Computed values

crystal, case, theory, remark, result
the reaction PH3* → PH2* + H* on Rh(111), -, RPBE//rev-vdW-DF2, the saddle is mainly another motion than the bond's breaking, barrier height from the adsorbed reactant to the transition state 0.17 eV; energy of the activated complex relative to the reactant in the gas phase -0.97 eV
decomposition of adsorbed SiN(C(CH₃)(NCH₃))(CH₃) to adsorbed Me-amd and an adsorbed silicon atom on Ni(111), "Me-amd: N,N'-dimethylacetamidinate", rev-vdW-DF2, this method missed its lab check, barrier height from the adsorbed reactant to the transition state 0.33 eV
elementary step *SiCl → *Cl + *Si on W(110), -, RPBE//rev-vdW-DF2, the saddle is mainly another motion than the bond's breaking, barrier height from the adsorbed reactant to the transition state 0.55 eV
"cleavage of iodine from surface-bound AlH₂I, with AlH₂ and I both staying adsorbed, on Al₃Ti(110) terminated by aluminum", -, RPBE//rev-vdW-DF2, -, barrier height from the adsorbed reactant to the transition state 0.24 eV; energy of the activated complex relative to the reactant in the gas phase -1.26 eV
bond cleavage in MoNF* yielding MoN* and F* on the Mo/N-terminated (001) facet of β-phase Mo₂N, -, rev-vdW-DF2, this method missed its lab check, barrier height from the adsorbed reactant to the transition state 1.20 eV
"surface reaction IrH(PF₃)₃_ads → Ir(PF₃)₃_ads + H_ads on IrAl(110), Al/Ir termination", -, optB88-vdW//rev-vdW-DF2, the same calculation in rev-vdW-DF2 missed its lab check, barrier height from the adsorbed reactant to the transition state 0.04 eV
the reaction CH2CC(C)CHCHC* → CH2CCCHCHC* + C* on Ni/Si-terminated NiSi(111), -, RPBE//rev-vdW-DF2, -, barrier height from the adsorbed reactant to the transition state 1.53 eV
"loss of one H atom from adsorbed (CH₃)₃CNH₂ to the Mo(321) surface, leaving (CH₃)₃CNH* and H*", -, rev-vdW-DF2, this method missed its lab check, barrier height from the adsorbed reactant to the transition state 0.69 eV; energy of the activated complex relative to the reactant in the gas phase -0.87 eV
the reaction PF2* → PF* + F* on Ir(111), -, optB88-vdW//rev-vdW-DF2, the same calculation in rev-vdW-DF2 missed its lab check, barrier height from the adsorbed reactant to the transition state 1.00 eV
dissociation of adsorbed WF₂ into WF* and F* on Si-terminated t-WSi₂(112) (tetragonal), -, r2SCAN+rVV10//rev-vdW-DF2, the same calculation in rev-vdW-DF2 missed its lab check, barrier height from the adsorbed reactant to the transition state 0.03 eV
the reaction TiH(NH)* → Ti(NH)* + H* on N/Ti-terminated TiN(100), -, RPBE//rev-vdW-DF2, -, barrier height from the adsorbed reactant to the transition state 1.54 eV
dissociation of adsorbed CF₃CCHC(CF₂)O into CF₂CCHC(CF₂)O* and F* on Al-terminated θ-CuAl₂(001), -, optB88-vdW//rev-vdW-DF2, "the same calculation in rev-vdW-DF2 missed its lab check; the barrier may be far too high, as the path may not begin at the reactant's lowest pose", barrier height from the adsorbed reactant to the transition state 0.53 eV
CN* → C* + N* on Cu(111), -, optB88-vdW//rev-vdW-DF2, the same calculation in rev-vdW-DF2 missed its lab check; the surface itself rearranges, barrier height from the adsorbed reactant to the transition state 3.92 eV
the reaction Ta((CH3)3CN)(N(CH3)2)N* → Ta((CH3)3CN)(N(CH3)2)* + N* on N-terminated ε-TaN(10-11), -, r2SCAN+rVV10//rev-vdW-DF2, the same calculation in rev-vdW-DF2 missed its lab check, barrier height from the adsorbed reactant to the transition state 1.37 eV
"surface reaction CH₄_ads → CH₃_ads + H_ads on CoSi₂(110), Co/Si termination", -, RPBE//rev-vdW-DF2, -, barrier height from the adsorbed reactant to the transition state 1.19 eV; energy of the activated complex relative to the reactant in the gas phase 1.25 eV
the reaction SiF2I* → SiF2* + I* on Ru/Si-terminated CsCl-type RuSi(110), -, r2SCAN+rVV10//rev-vdW-DF2, the same calculation in rev-vdW-DF2 missed its lab check, barrier height from the adsorbed reactant to the transition state 0.26 eV
BH₂OC(CH₃)(CHC(CH₃)(O))* → acac* + BH₂* on Ru(0001), acac: acetylacetonate, r2SCAN+rVV10//rev-vdW-DF2, the same calculation in rev-vdW-DF2 missed its lab check, barrier height from the adsorbed reactant to the transition state 1.10 eV; energy of the activated complex relative to the reactant in the gas phase -2.19 eV
surface reaction cyclo[CH(SiH₃)CHCHCHCH]* → (C5H5)* + SiH₃* over the Si-terminated (111) plane of NiSi₂, -, rev-vdW-DF2, this method missed its lab check, barrier height from the adsorbed reactant to the transition state 1.37 eV; energy of the activated complex relative to the reactant in the gas phase 0.04 eV
dissociation of adsorbed SiCl₂ into SiCl* and Cl* on Si-terminated t-MoSi₂(112) (tetragonal), -, r2SCAN+rVV10//rev-vdW-DF2, the same calculation in rev-vdW-DF2 missed its lab check, barrier height from the adsorbed reactant to the transition state 0.37 eV; energy of the activated complex relative to the reactant in the gas phase -2.14 eV
"cleavage of hydrogen from surface-bound SiHI, with SiI and H both staying adsorbed, on Mo₃Si(110) terminated by silicon", -, optB88-vdW//rev-vdW-DF2, the same calculation in rev-vdW-DF2 missed its lab check; the top lies below the separated reactants or products, barrier height from the adsorbed reactant to the transition state 0.29 eV
"surface reaction SiH₃Cl_ads → SiH₂Cl_ads + H_ads on CoSi(100), Co/Si termination", -, RPBE//rev-vdW-DF2, it probably has a faster way to split, barrier height from the adsorbed reactant to the transition state 0.35 eV; energy of the activated complex relative to the reactant in the gas phase -0.39 eV
elementary step SiCl₃CH₃* → CH₃* + SiCl₃* on Ni-terminated δ-phase Ni₂Si(100) (b < a < c setting), -, RPBE//rev-vdW-DF2, -, barrier height from the adsorbed reactant to the transition state 1.01 eV; energy of the activated complex relative to the reactant in the gas phase 0.98 eV
reaction cyclo[C(CH2CH3)(Si)CHCHCHCH]* → (EtCp)* + Si* on Si-terminated IrSi(011) (axes b < a < c), -, rev-vdW-DF2, this method missed its lab check, barrier height from the adsorbed reactant to the transition state 0.47 eV
elementary reaction Ta(CH₃C(CH₂)CH₃)I4* → TaI₄* + CH₃C(CH₂)CH₃* on the Al termination of Al₃Ta(110), -, r2SCAN+rVV10//rev-vdW-DF2, "the same calculation in rev-vdW-DF2 missed its lab check; close to its periodic image, so may depend on the cell's size", barrier height from the adsorbed reactant to the transition state 0.40 eV